Calculated properties

At the r²SCAN+rVV10 level, P-3m1 ZrS2(0001) on R-3m B6As(0001) shows an interface separation energy of 1.55 J/m², a shortest film–substrate distance of 1.90 Å and an interfacial dipole shift of 1.44 eV. According to r²SCAN+rVV10, Fm-3m KCl(100) on P42/mnm FeGa3(001) has an interface separation energy of 0.377 J/m², a shortest film–substrate distance of 2.67 Å and an interfacial dipole shift of -1.15 eV. According to a dielectric-dependent hybrid+SOC, β-Ga2O3/β-AlGaO3 on β-Al0.5In0.25Ga1.25O3(010) has a conduction-band edge of β-AlGaO$_{3}$ above that of β-Ga$_{2}$O$_{3}$ of 1.04 eV, a theoretical energy gap of β-Ga$_{2}$O$_{3}$ of 4.99 eV and a theoretical energy gap of β-AlGaO$_{3}$ of 6.06 eV. According to r²SCAN+rVV10 with HSE06 band edges, a film of NaCl(100) on HfGeTe$_{4}$(010), lattice match 2 has a valence-band edge of NaCl above that of HfGeTe$_{4}$ of -2.89 eV and a conduction-band edge of NaCl above that of HfGeTe$_{4}$ of 3.15 eV. At the r²SCAN+rVV10 with HSE06 band edges level, a film of triclinic HfZrO$_{4}$(101) [baddeleyite (-101)] on AlF$_{3}$(11$\bar{2}$0) shows a valence-band edge of HfZrO$_{4}$ above that of AlF$_{3}$ of 4.38 eV and a conduction-band edge of HfZrO$_{4}$ above that of AlF$_{3}$ of -0.996 eV. According to r²SCAN+rVV10, the TiN(100)/Tm(0001) interface, lattice match 2 has an interface separation energy of 2.74 J/m², a shortest film–substrate distance of 2.30 Å and a contact potential difference Φ(TiN) − Φ(Tm) of -0.509 eV. At the r²SCAN level, the Si$_{2}$Y$_{2}$O$_{7}$/GaN insulator-semiconductor interface (remark: a learned potential made the glass) shows a mass density of the insulator of 3.71 g/cm^3 and an ε$_{∞}$ of the gate dielectric of 2.92. According to HSE06+SOC, the junction between In$_{0.375}$Al$_{0.5}$Ga$_{0.125}$N and AlN on GaN(0001) has a conduction-band edge of AlN above that of In$_{0.375}$Al$_{0.5}$Ga$_{0.125}$N of 1.90 eV. At the r²SCAN level, La on Si(001) shows an interfacial energy σ of -1.81 J/m². According to r²SCAN+rVV10, the NaCl(100)/Zn$_{3}$P$_{2}$(100) interface, lattice match 2 has an interface separation energy of 0.453 J/m², a shortest film–substrate distance of 2.52 Å and an interfacial dipole shift of -1.37 eV. According to r²SCAN+rVV10 with HSE06 band edges, the 2D heterostructure PtTeS/MoSe$_{2}$ (remark: this method failed a lab check: barrier for holes) has a valence-band edge of MoSe$_{2}$ above that of PtTeS of 0.680 eV. At the r²SCAN+rVV10 level, Ce(111) on K-ended KMgF$_{3}$(001) (cubic perovskite structure) (remark: this method failed a lab check: a work of adhesion's change between two substrates) shows a work of interfacial separation per unit area of 0.450 J/m², a metal–substrate work of adhesion W$_{a}$ (not exceeding 2σ_metal) of 0.453 J/m² and a wetting angle of 133 degrees.